Calculated properties

Task: estimate the r2SCAN result for cubic TaPtCuZn [F-43m, #216].
Answer: lattice constant a 6.166 Å

Task: estimate the r2SCAN result for Mo on the Ta site (MoTa) in cubic TaRhCo4 [F-43m, #216] (1 of 4 replaced) (remark: doubtful).
Answer: lattice constant a 6.647 Å, mean distance from the doped site to its 16 nearest neighbours 2.771 Å and change in volume per atom -0.500 %